First-principles data

According to transition-state theory with Eckart tunneling on r²SCAN-D4//ωB97X-D3(BJ), the gas-phase ligand exchange Ru(C2H5)Cp(CO)2 + AlI3 → RuCpI(CO)2 + Al(C2H5)I2 (remark: not checked against measurements) has a log10 k_HPL at 100 °C (k in cm³/molecule/s) of -20.2, a log10 k_HPL at 200 °C (k in cm³/molecule/s) of -19.4, a log10 k_HPL at 300 °C (k in cm³/molecule/s) of -18.9 and a log10 k_HPL at 400 °C (k in cm³/molecule/s) of -18.5.

At the transition-state theory with Eckart tunneling on PBE0-D3(BJ)//ωB97X-D3(BJ) level, the ligand redistribution Hf(CH₃O)₄(g) + AlH₃(g) → HfH(CH₃O)₃(g) + AlH₂(CH₃O)(g) (remark: not checked against measurements; in ωB97M-V at 300 °C it's limited by the products' separation, so only an upper bound; overstated, as the saddle lies below the reactants; the pair may be trapped as a complex) shows a log10 k_HPL at 100 °C (k in cm³/molecule/s) of -11.3, a log10 k_HPL at 200 °C (k in cm³/molecule/s) of -10.4, a log10 k_HPL at 300 °C (k in cm³/molecule/s) of -9.9 and a log10 k_HPL at 400 °C (k in cm³/molecule/s) of -9.6.

According to transition-state theory with Eckart tunneling on ωB97M-V//ωB97X-D3(BJ) (ωB97X-V for some structures), the gas-phase silylation reaction Mo(N(CH₃)₂)4 + SiH₄ → Mo(N(CH₃)₂)3(SiH₃) + HN(CH₃)₂ (remark: not checked against measurements; needs a change of spin, so may be far slower) has a log10 k_HPL (singlet pathway, T = 100 °C, k in cm³/molecule/s) of -30.3, a log10 k_HPL (singlet pathway, T = 200 °C, k in cm³/molecule/s) of -26.8, a log10 k_HPL (singlet pathway, T = 300 °C, k in cm³/molecule/s) of -24.4 and a log10 k_HPL (singlet pathway, T = 400 °C, k in cm³/molecule/s) of -22.7.

According to transition-state theory with Eckart tunneling on ωB97M-V//ωB97X-D3(BJ), the gas-phase reaction WF6 + HOSiH2OSiH2OH → W(OSiH2OSiH2OH)F5 + HF (second reactant: a molecular model of a pair of neighbouring silanols; surface modeled: silica) (remark: not checked against measurements; a proton relay through the neighboring OH wasn't searched, and can be far lower) has a log10 k_HPL at 100 °C (k in cm³/molecule/s) of -22.7, a log10 k_HPL at 200 °C (k in cm³/molecule/s) of -21.2, a log10 k_HPL at 300 °C (k in cm³/molecule/s) of -20.2 and a log10 k_HPL at 400 °C (k in cm³/molecule/s) of -19.5.

According to transition-state theory with Eckart tunneling on r²SCAN-D4//ωB97X-D3(BJ), the abstraction reaction TaCl₅ + CH₃ → TaCl₄ + CH₃Cl in the gas phase (remark: not checked against measurements; strong spin-orbit coupling is left out) has a log10 k_HPL at 100 °C (k in cm³/molecule/s) of -16.5, a log10 k_HPL at 200 °C (k in cm³/molecule/s) of -15.7, a log10 k_HPL at 300 °C (k in cm³/molecule/s) of -15.1 and a log10 k_HPL at 400 °C (k in cm³/molecule/s) of -14.7.

At the transition-state theory with Eckart tunneling on CCSD(T)//ωB97X-D3(BJ) level, the gas-phase formation of Sc(HCOO)Cl₂ and HCl from ScCl₃ and HCOOH by protonolysis (remark: the same calculation in ωB97M-V missed its lab check on rates; in ωB97M-V at 300 °C it's limited by collisions, so only an upper bound; overstated, as the saddle lies below the reactants; its basis overbinds saddles with such heavy atoms, so the barrier is probably too low) shows a log10 k_HPL at 100 °C (k in cm³/molecule/s) of -9.4, a log10 k_HPL at 200 °C (k in cm³/molecule/s) of -9.4, a log10 k_HPL at 300 °C (k in cm³/molecule/s) of -9.3 and a log10 k_HPL at 400 °C (k in cm³/molecule/s) of -9.4.

According to transition-state theory with Eckart tunneling on PW6B95-D3(BJ)//ωB97X-D3(BJ), the abstraction reaction SiH₂(CH₃)₂ + OH → SiH(CH₃)₂ + H₂O in the gas phase (remark: overstated, as the saddle lies below the reactants) has a log10 k_HPL at 100 °C (k in cm³/molecule/s) of -10.6, a log10 k_HPL at 200 °C (k in cm³/molecule/s) of -10.8, a log10 k_HPL at 300 °C (k in cm³/molecule/s) of -10.8 and a log10 k_HPL at 400 °C (k in cm³/molecule/s) of -10.9.

At the transition-state theory with Eckart tunneling on r²SCAN-D4//ωB97X-D3(BJ) level, the gas-phase oxygen atom transfer reaction MoOCl₄ + CO → MoCl₄ + CO₂ (remark: the same calculation in ωB97M-V missed its lab check on rates; needs a change of spin, so may be far slower; a far lower saddle may exist) shows a log10 k_HPL (singlet pathway, T = 100 °C, k in cm³/molecule/s) of -31.3, a log10 k_HPL (singlet pathway, T = 200 °C, k in cm³/molecule/s) of -27.6, a log10 k_HPL (singlet pathway, T = 300 °C, k in cm³/molecule/s) of -25.1 and a log10 k_HPL (singlet pathway, T = 400 °C, k in cm³/molecule/s) of -23.4.

According to transition-state theory with Eckart tunneling on PBE0-D3(BJ)//ωB97X-D3(BJ), the ligand redistribution TiF₄(g) + Zn(C₂H₅)₂(g) → Ti(C₂H₅)F₃(g) + Zn(C₂H₅)F(g) (remark: not checked against measurements) has a log10 k_HPL at 100 °C (k in cm³/molecule/s) of -18.2, a log10 k_HPL at 200 °C (k in cm³/molecule/s) of -17.5, a log10 k_HPL at 300 °C (k in cm³/molecule/s) of -17.0 and a log10 k_HPL at 400 °C (k in cm³/molecule/s) of -16.7.

According to transition-state theory with Eckart tunneling on PBE0-D3(BJ)//ωB97X-D3(BJ), the gas-phase ligand exchange MoO2Br2 + BCl3 → MoO2BrCl + BBrCl2 (remark: not checked against measurements) has a log10 k_HPL at 100 °C (k in cm³/molecule/s) of -21.7, a log10 k_HPL at 200 °C (k in cm³/molecule/s) of -20.2, a log10 k_HPL at 300 °C (k in cm³/molecule/s) of -19.3 and a log10 k_HPL at 400 °C (k in cm³/molecule/s) of -18.6.

According to transition-state theory with Eckart tunneling on PW6B95-D3(BJ)//ωB97X-D3(BJ), the gas-phase oxidative-addition pathway from RhCl(PF₃)₂ + SiH₂Cl₂ to Rh(SiH₂Cl)Cl₂(PF₃)₂ (remark: the same calculation in ωB97M-V missed its lab check on rates; overstated, as the saddle lies below the reactants; may be far slower at low pressure) has a log10 k_HPL at 100 °C (k in cm³/molecule/s) of -10.5, a log10 k_HPL at 200 °C (k in cm³/molecule/s) of -11.6, a log10 k_HPL at 300 °C (k in cm³/molecule/s) of -12.3 and a log10 k_HPL at 400 °C (k in cm³/molecule/s) of -12.8.

According to transition-state theory with Eckart tunneling on PW6B95-D3(BJ)//ωB97X-D3(BJ), the gas-phase formation of MoO₂(HCOO)I and HI from MoO₂I₂ and HCOOH by protonolysis (remark: the same calculation in ωB97M-V missed its lab check on rates) has a log10 k_HPL at 100 °C (k in cm³/molecule/s) of -22.3, a log10 k_HPL at 200 °C (k in cm³/molecule/s) of -20.7, a log10 k_HPL at 300 °C (k in cm³/molecule/s) of -19.6 and a log10 k_HPL at 400 °C (k in cm³/molecule/s) of -18.8.

According to transition-state theory with Eckart tunneling on ωB97M-V//ωB97X-D3(BJ) (ωB97X-V for some structures), the gas-phase oxidative addition MoCp(CO)(NO) + H2O → MoHCp(OH)(CO)(NO) (remark: this method missed its lab check on rates; may be far slower at low pressure) has a log10 k_HPL at 100 °C (k in cm³/molecule/s) of -15.4, a log10 k_HPL at 200 °C (k in cm³/molecule/s) of -15.1, a log10 k_HPL at 300 °C (k in cm³/molecule/s) of -14.8 and a log10 k_HPL at 400 °C (k in cm³/molecule/s) of -14.6.

At the transition-state theory with Eckart tunneling on CCSD(T)//ωB97X-D3(BJ) level, the abstraction RhH(CO)₄(g) + H(g) → Rh(CO)₄(g) + H₂(g) (remark: not checked against measurements; its basis overbinds saddles with such heavy atoms, so the barrier is probably too low) shows a log10 k_HPL at 100 °C (k in cm³/molecule/s) of -10.6, a log10 k_HPL at 200 °C (k in cm³/molecule/s) of -10.5, a log10 k_HPL at 300 °C (k in cm³/molecule/s) of -10.4 and a log10 k_HPL at 400 °C (k in cm³/molecule/s) of -10.3.

According to transition-state theory with Eckart tunneling on r²SCAN-D4//ωB97X-D3(BJ), the gas-phase protolysis Rh(acac)(cod) + N2H4 → Rh(NH2NH)(cod) + Hacac (Hacac: acetylacetone (enol), acac: acetylacetonate, cod: 1,5-cyclooctadiene) (remark: the same calculation in ωB97M-V missed its lab check on rates) has a log10 k_HPL at 100 °C (k in cm³/molecule/s) of -22.8, a log10 k_HPL at 200 °C (k in cm³/molecule/s) of -21.1, a log10 k_HPL at 300 °C (k in cm³/molecule/s) of -19.9 and a log10 k_HPL at 400 °C (k in cm³/molecule/s) of -19.1.

At the transition-state theory with Eckart tunneling on PBE0-D3(BJ)//ωB97X-D3(BJ) level, the gas-phase ligand-exchange reaction Al(CH₃)₂Cl + SiH₃N(CH₃)₂ → Al(N(CH₃)₂)(CH₃)Cl + SiH₃CH₃ (remark: not checked against measurements; overstated, as the saddle lies below the reactants) shows a log10 k_HPL at 100 °C (k in cm³/molecule/s) of -17.1, a log10 k_HPL at 200 °C (k in cm³/molecule/s) of -17.0, a log10 k_HPL at 300 °C (k in cm³/molecule/s) of -16.9 and a log10 k_HPL at 400 °C (k in cm³/molecule/s) of -16.8.

According to transition-state theory with Eckart tunneling on PBE0-D3(BJ)//ωB97X-D3(BJ), the gas-phase silylation Rh(EtCp)(chd) + SiH4 → Rh(SiH3)(chd) + EtCpH (EtCpH: 1-ethylcyclopentadiene, chd: 1,3-cyclohexadiene) (remark: not checked against measurements; part of the path wasn't followed, so the barrier may be higher) has a log10 k_HPL at 100 °C (k in cm³/molecule/s) of -32.6, a log10 k_HPL at 200 °C (k in cm³/molecule/s) of -27.0, a log10 k_HPL at 300 °C (k in cm³/molecule/s) of -24.0 and a log10 k_HPL at 400 °C (k in cm³/molecule/s) of -22.3.

According to transition-state theory with Eckart tunneling on PBE0-D3(BJ)//ωB97X-D3(BJ), the gas-phase ligand exchange RhCl(PF3)2 + Al(CH3)3 → Rh(CH3)(PF3)2 + Al(CH3)2Cl (remark: not checked against measurements; in ωB97M-V at 300 °C it's limited by collisions, so only an upper bound; overstated, as the saddle lies below the reactants; the pair may be trapped as a complex) has a log10 k_HPL at 100 °C (k in cm³/molecule/s) of -9.5, a log10 k_HPL at 200 °C (k in cm³/molecule/s) of -9.5, a log10 k_HPL at 300 °C (k in cm³/molecule/s) of -9.4 and a log10 k_HPL at 400 °C (k in cm³/molecule/s) of -9.4.

At the transition-state theory with Eckart tunneling on PW6B95-D3(BJ)//ωB97X-D3(BJ) level, the gas-phase protolysis Pt(CH3)2(cod) + N2H4 → Pt(NH2NH)(CH3)(cod) + CH4 (cod: 1,5-cyclooctadiene) (remark: the same calculation in ωB97M-V missed its lab check on rates) shows a log10 k_HPL at 100 °C (k in cm³/molecule/s) of -35.6, a log10 k_HPL at 200 °C (k in cm³/molecule/s) of -31.5, a log10 k_HPL at 300 °C (k in cm³/molecule/s) of -28.6 and a log10 k_HPL at 400 °C (k in cm³/molecule/s) of -26.5.

At the transition-state theory with Eckart tunneling on PW6B95-D3(BJ)//ωB97X-D3(BJ) (ωB97X-V for some structures) level, the ligand redistribution MoOF₄(g) + Si₂H₆(g) → MoH(O)F₃(g) + SiH₃SiH₂F(g) (remark: not checked against measurements) shows a log10 k_HPL at 100 °C (k in cm³/molecule/s) of -24.5, a log10 k_HPL at 200 °C (k in cm³/molecule/s) of -22.3, a log10 k_HPL at 300 °C (k in cm³/molecule/s) of -20.8 and a log10 k_HPL at 400 °C (k in cm³/molecule/s) of -19.8.

At the transition-state theory with Eckart tunneling on PBE0-D3(BJ)//ωB97X-D3(BJ) (ωB97X-V for some structures) level, the gas-phase silylation MoCl4 + SiHCl3 → Mo(SiCl3)Cl3 + HCl (remark: not checked against measurements) shows a log10 k_HPL at 100 °C (k in cm³/molecule/s) of -33.1, a log10 k_HPL at 200 °C (k in cm³/molecule/s) of -29.2, a log10 k_HPL at 300 °C (k in cm³/molecule/s) of -26.5 and a log10 k_HPL at 400 °C (k in cm³/molecule/s) of -24.7.

According to transition-state theory with Eckart tunneling on ωB97M-V//ωB97X-D3(BJ), the gas-phase reaction Ru(C2H5)Cp(CO) + Si(OOH)(OSiH3)3 → RuH(OOSi(OSiH3)3)(C2H5)Cp(CO) (second reactant: a molecular model of a hydroperoxide; surface modeled: silica) (remark: not checked against measurements) has a log10 k_HPL at 100 °C (k in cm³/molecule/s) of -24.7, a log10 k_HPL at 200 °C (k in cm³/molecule/s) of -23.2, a log10 k_HPL at 300 °C (k in cm³/molecule/s) of -22.1 and a log10 k_HPL at 400 °C (k in cm³/molecule/s) of -21.4.

At the transition-state theory with Eckart tunneling on CCSD(T)//ωB97X-D3(BJ) level, the gas-phase reaction between GeCl₄ and SiF₂ yielding the insertion product GeCl₃SiClF₂ (remark: the same calculation in ωB97M-V missed its lab check on rates; may be far slower at low pressure; its basis overbinds saddles with such heavy atoms, so the barrier is probably too low) shows a log10 k_HPL at 100 °C (k in cm³/molecule/s) of -22.9, a log10 k_HPL at 200 °C (k in cm³/molecule/s) of -21.0, a log10 k_HPL at 300 °C (k in cm³/molecule/s) of -19.8 and a log10 k_HPL at 400 °C (k in cm³/molecule/s) of -18.9.

According to transition-state theory with Eckart tunneling on PBE0-D3(BJ)//ωB97X-D3(BJ), the gas-phase reaction Si(CH3)3(N(CH3)2) + Si(OOH)(OSiH3)3 → Si(CH3)3(OOSi(OSiH3)3) + HN(CH3)2 (second reactant: a molecular model of a hydroperoxide; surface modeled: silica) (remark: not checked against measurements; part of the path wasn't followed, so the barrier may be higher; overstated, as the saddle lies below the reactants) has a log10 k_HPL at 100 °C (k in cm³/molecule/s) of -19.2, a log10 k_HPL at 200 °C (k in cm³/molecule/s) of -19.0, a log10 k_HPL at 300 °C (k in cm³/molecule/s) of -18.8 and a log10 k_HPL at 400 °C (k in cm³/molecule/s) of -18.7.